- RuAl (CsCl prototype), Σ3 (112)[1-10] symmetric tilt grain boundary, S on Ru site, 1 solute atom per 0.87 nm²: RPBE (remark: not checked against measurements) segregation energy from a substitutional site in bulk RuAl (negative if bound) (most stable site) -0.91 eV
- Cl substituting for Al at the coincidence interface of RuAl(110) with Ti-terminated TiN(111), substituting for Al 0.5 Å from the interface plane, one solute atom per 1.64 nm², matched at 13:21 surface cells, rotated by 11.3°, TiN strained by 1.7% and -1.2%: r2SCAN meta-GGA (remark: not checked against measurements; an idealized interface, with no sites tried inside the TiN) segregation energy from a substitutional site in bulk RuAl (negative if bound) -0.88 eV
- S substituting for Al at the metastable form of the coincidence interface of RuAl(110) with O-terminated α-quartz SiO2(0001), solute in place of Al, 2.7 Å away from the interface plane, areal density one solute per 1.26 nm², 10:6 cell matching, rotation angle 0°, SiO2 in-plane strains of 1.1% and -1%: r2SCAN meta-GGA (remark: not checked against measurements; an idealized interface, with no sites tried inside the SiO2; the partner has distorted; the clean interface may be only metastable; may not be fully relaxed; the host has moments that may be an artifact; the interface was relaxed in a higher electronic state) segregation energy from a substitutional site in bulk RuAl (negative if bound) -0.59 eV